First-principles data

Formula & Space group & Method & Bulk modulus [GPa] \\
\hline
Be2Ni5V & P4/mmm, #123 & DFT (r2SCAN) & 213 \\
Cu2O4P & I-42m, #121 & DFT (r2SCAN) & 85 \\
Gd2Ni & I4/mcm & DFT (r2SCAN) & 58 \\
anti-Th3P4-type Gd4Sb3 & - & DFT (r2SCAN) & 67 \\